LaTiBiO6 [P312] by r2SCAN+rVV10 (remark: doubtful) => mh* (harmonic average over directions) 3.740 m0
Ti3S5O [P31m] by rVV10 => mh* (harmonic average over directions) 0.404 m0, arithmetic mean of the Voigt and Reuss shear moduli 24.35 GPa, Young's modulus (Voigt–Reuss–Hill average) 61.08 GPa, ω_max(Γ) of the simulation cell 446.5 1/cm, ν (Hill average) 0.254
Hf3TeSe5 [P31m] by r2SCAN+D3(BJ) => mh* (harmonic average over directions) 0.262 m0
SrGeP2 [I-42d] by DFT (PBEsol) => mh* (harmonic average over directions) 0.298 m0, arithmetic mean of the Voigt and Reuss shear moduli 15.50 GPa, Young's modulus (Voigt–Reuss–Hill average) 42.30 GPa, elastic tensor component C11 123.3 GPa, elastic tensor component C12 54.22 GPa
RbTaOI2Br2 [C2] by rVV10 (remark: doubtful) => mh* (harmonic average over directions) 0.670 m0
FrCsAg2Te2 [P-3m1] by MVS => mh* (harmonic average over directions) 0.291 m0
lithium barium copper oxide LiBa2CuO4 [P4/mmm] by DFT (PBEsol) (remark: doubtful) => mh* (harmonic average over directions) 1.100 m0
ordered Mg0.2Cd0.4Zn0.4Te [Imm2] by DFT-LDA => mh* (harmonic average over directions) 0.203 m0
Sr2TeI2 [P-3m1] by DFT-LDA => mh* (harmonic average over directions) 0.551 m0, arithmetic mean of the Voigt and Reuss shear moduli 9.55 GPa, Young's modulus (Voigt–Reuss–Hill average) 24.68 GPa, elastic tensor component C11 37.59 GPa, elastic tensor component C12 13.80 GPa
rubidium sodium aluminum hydride Rb2NaAlH6 [Fm-3m] by HLE17 => mh* (harmonic average over directions) 1.446 m0
beryllium mercury zinc telluride BeHgZnTe3 [Imm2] by MS0 => mh* (harmonic average over directions) 0.188 m0
AlGaZnSeTe3 [P1] by r2SCAN meta-GGA => mh* (harmonic average over directions) 0.322 m0
lithium thallium titanium fluoride LiTlTiF6 [P312] by DFT (PBEsol) => mh* (harmonic average over directions) 1.208 m0, arithmetic mean of the Voigt and Reuss shear moduli 11.97 GPa, Young's modulus (Voigt–Reuss–Hill average) 31.55 GPa, elastic tensor component C11 50.05 GPa, elastic tensor component C12 22.52 GPa
Mg2PdO4 [Cmmm] by DFT-LDA => mh* (harmonic average over directions) 1.802 m0, arithmetic mean of the Voigt and Reuss shear moduli 78.05 GPa, Young's modulus (Voigt–Reuss–Hill average) 194.1 GPa, ν (Hill average) 0.243, vL (polycrystal) 6.805 km s⁻¹
ordered Ba0.25Sr0.25Ca0.5I2 [Immm] by optB88-vdW => mh* (harmonic average over directions) 1.514 m0, ω_max(Γ) of the simulation cell 185.8 1/cm
cadmium zinc telluride Cd6ZnTe7 [R3m] by r2SCAN meta-GGA => mh* (harmonic average over directions) 0.227 m0
PbZn3TeS3 [Pm] by DFT (PBEsol) (remark: doubtful) => mh* (harmonic average over directions) 1.113 m0
Be2SeS [Imma] by PBEsol+D3(BJ) => mh* (harmonic average over directions) 0.601 m0
ordered KBeP0.5As0.5 [P-6m2] by DFT (PBEsol) => mh* (harmonic average over directions) 0.357 m0, arithmetic mean of the Voigt and Reuss shear moduli 34.22 GPa, Young's modulus (Voigt–Reuss–Hill average) 81.94 GPa, elastic tensor component C11 130.8 GPa, elastic tensor component C12 30.03 GPa
zinc molybdenum oxide ZnMoO4 [I4_1/a] by SG4 => mh* (harmonic average over directions) 3.286 m0
ordered PbS0.25Se0.5Te0.25 [C2/m] by optB88-vdW (remark: doubtful) => mh* (harmonic average over directions) 0.159 m0
Al2GaIn3P4As2 [Cm] by DFT (PBEsol) => mh* (harmonic average over directions) 0.166 m0, arithmetic mean of the Voigt and Reuss shear moduli 36.89 GPa, Young's modulus (Voigt–Reuss–Hill average) 94.37 GPa, ω_max(Γ) of the simulation cell 412.8 1/cm, mixing enthalpy with respect to Cm Ga2AlP2As and Cm In2AlP2As -4.431 meV per atom, ν (Hill average) 0.279
ordered AgBTe0.5SSe0.5 [C2] by MGGAC => mh* (harmonic average over directions) 0.632 m0
magnesium zinc gallium oxide MgZn2Ga2O6 [R3m] by PBEsol+U => mh* (harmonic average over directions) 1.932 m0